DFT results

crystal & symmetry & functional & real part of the dielectric function at 633 nm & imaginary relative permittivity (2nk) at 633 nm \\
\hline
Ca2Zn5Ga3 intermetallic & Ibam & DFT (r2SCAN) & -4.8 & 14 \\
Mg3Pd2Zn2Ga4 intermetallic & P-3m1 & DFT (r2SCAN) & -10 & 13 \\
LaRuAsN & P4/nmm & DFT (r2SCAN) & 12 & 7.6 \\
Ba2Pt4BiSb3 (barium platinum bismuth antimonide) & P-4m2 & r²SCAN+rVV10 & -3.4 & 13 \\